BaSr2SiO5 (Fmmm)
functional: r2SCAN+D3(BJ)
remark: doubtful: the cell and its end members may not have kept one structure
excess enthalpy over a mechanical mixture of I4/mcm Ba3SiO5 and I4/mcm Sr3SiO5: 49.26 meV atom⁻¹

orthorhombic BaSr5Si2O10 (Fmm2, no. 42)
functional: LDA
remark: doubtful: it includes the strain energy of another functional's geometry
excess enthalpy over a mechanical mixture of I4/mcm Ba3SiO5 and I4/mcm Sr3SiO5: 25.89 meV atom⁻¹